Calculated properties

DFT (r2SCAN) run on Sc3Au2Zn4 in C2/m finished: mean Bader atomic volume of scandium = 11.5 Å³, mean Bader atomic volume of gold = 26.6 Å³, mean Bader atomic volume of zinc = 17.6 Å³
DFT (r2SCAN) run on Zr7Ru3 in P63mc finished: mean Bader atomic volume of zirconium = 17.9 Å³, mean Bader atomic volume of ruthenium = 26.9 Å³
r²SCAN+rVV10 run on C24H26CuO4 in P-1 finished: mean Bader atomic volume of copper = 10.9 Å³, mean Bader atomic volume of hydrogen = 6.6 Å³, mean Bader atomic volume of carbon = 9.9 Å³, mean Bader atomic volume of oxygen = 14.6 Å³
DFT (r2SCAN) run on Sc3Rh2Si4 in C2/m finished: mean Bader atomic volume of scandium = 11.0 Å³, mean Bader atomic volume of rhodium = 20.7 Å³, mean Bader atomic volume of silicon = 18.3 Å³
DFT (r2SCAN) run on HfRhGa₅ in No. 123 finished: mean Bader atomic volume of hafnium = 14.7 Å³, mean Bader atomic volume of rhodium = 18.8 Å³, mean Bader atomic volume of gallium = 16.6 Å³
DFT (r2SCAN) run on Ba₆Zn₇F₂₆ in No. 12 finished: mean Bader atomic volume of barium = 23.1 Å³, mean Bader atomic volume of zinc = 8.5 Å³, mean Bader atomic volume of fluorine = 13.5 Å³
DFT (r2SCAN) run on Co₆AgP₄ in No. 187 finished: mean Bader atomic volume of cobalt = 9.7 Å³, mean Bader atomic volume of silver = 14.2 Å³, mean Bader atomic volume of phosphorus = 12.7 Å³
DFT (r2SCAN) run on LaAg₂TeO₆ in No. 14 finished: mean Bader atomic volume of silver = 16.6 Å³, mean Bader atomic volume of lanthanum = 18.4 Å³, mean Bader atomic volume of tellurium = 8.5 Å³, mean Bader atomic volume of oxygen = 12.8 Å³
DFT (r2SCAN) run on La₃Th₂UN₆ in No. 12 finished: mean Bader atomic volume of lanthanum = 21.6 Å³, mean Bader atomic volume of thorium = 19.8 Å³, mean Bader atomic volume of uranium = 16.5 Å³, mean Bader atomic volume of nitrogen = 14.4 Å³
DFT (r2SCAN) run on Fr2PbF6 in P-3m1 finished: mean Bader atomic volume of francium = 38.0 Å³, mean Bader atomic volume of lead = 13.0 Å³, mean Bader atomic volume of fluorine = 16.7 Å³
DFT (r2SCAN) run on Mg₃Ga₈Al₃ in No. 71 finished: mean Bader atomic volume of magnesium = 7.3 Å³, mean Bader atomic volume of gallium = 23.2 Å³, mean Bader atomic volume of aluminum = 15.1 Å³
DFT (r2SCAN) run on Sr2IrPt3Ga4 in P-4m2 finished: mean Bader atomic volume of strontium = 17.5 Å³, mean Bader atomic volume of iridium = 23.4 Å³, mean Bader atomic volume of platinum = 25.9 Å³, mean Bader atomic volume of gallium = 14.6 Å³
DFT (r2SCAN) run on Gd₃ReO₇ in No. 63 finished: mean Bader atomic volume of gadolinium = 14.4 Å³, mean Bader atomic volume of rhenium = 10.2 Å³, mean Bader atomic volume of oxygen = 13.2 Å³
DFT (r2SCAN) run on Y₄Se₃S in No. 221 finished: mean Bader atomic volume of yttrium = 16.0 Å³, mean Bader atomic volume of selenium = 30.9 Å³, mean Bader atomic volume of sulfur = 28.9 Å³
DFT (r2SCAN) run on NaBa₃IrO₆ in No. 167 finished: mean Bader atomic volume of sodium = 8.4 Å³, mean Bader atomic volume of barium = 23.6 Å³, mean Bader atomic volume of iridium = 11.2 Å³, mean Bader atomic volume of oxygen = 14.4 Å³
r²SCAN+U run on MgNiPtO₄ in No. 74 finished: mean Bader atomic volume of magnesium = 5.5 Å³, mean Bader atomic volume of nickel = 8.6 Å³, mean Bader atomic volume of platinum = 12.4 Å³, mean Bader atomic volume of oxygen = 12.8 Å³
DFT (r2SCAN) run on YNi₂Si in No. 62 finished: mean Bader atomic volume of yttrium = 14.3 Å³, mean Bader atomic volume of nickel = 15.2 Å³, mean Bader atomic volume of silicon = 15.5 Å³
DFT (r2SCAN) run on BaNiAuSn2 in P4/nmm finished: mean Bader atomic volume of barium = 25.5 Å³, mean Bader atomic volume of nickel = 18.4 Å³, mean Bader atomic volume of gold = 25.7 Å³, mean Bader atomic volume of tin = 24.9 Å³
r²SCAN+rVV10 run on Rb2PBr5 in I4mm finished: mean Bader atomic volume of rubidium = 28.4 Å³, mean Bader atomic volume of phosphorus = 17.1 Å³, mean Bader atomic volume of bromine = 37.3 Å³
DFT (r2SCAN) run on Ti₆Fe₅Rh in No. 65 finished: mean Bader atomic volume of titanium = 9.8 Å³, mean Bader atomic volume of iron = 16.3 Å³, mean Bader atomic volume of rhodium = 20.6 Å³
DFT (r2SCAN) run on YRhZn in No. 189 finished: mean Bader atomic volume of yttrium = 15.1 Å³, mean Bader atomic volume of rhodium = 24.5 Å³, mean Bader atomic volume of zinc = 16.6 Å³
r²SCAN+U run on TlCe(CO₃)₂ in No. 15 finished: mean Bader atomic volume of thallium = 29.2 Å³, mean Bader atomic volume of cerium = 17.8 Å³, mean Bader atomic volume of carbon = 3.2 Å³, mean Bader atomic volume of oxygen = 15.6 Å³
DFT (r2SCAN) run on NaSbSeS in No. 160 finished: mean Bader atomic volume of sodium = 9.6 Å³, mean Bader atomic volume of antimony = 21.2 Å³, mean Bader atomic volume of selenium = 34.9 Å³, mean Bader atomic volume of sulfur = 31.6 Å³
DFT (r2SCAN) run on Ti₆WRu₅ in No. 71 finished: mean Bader atomic volume of titanium = 9.3 Å³, mean Bader atomic volume of tungsten = 20.3 Å³, mean Bader atomic volume of ruthenium = 19.9 Å³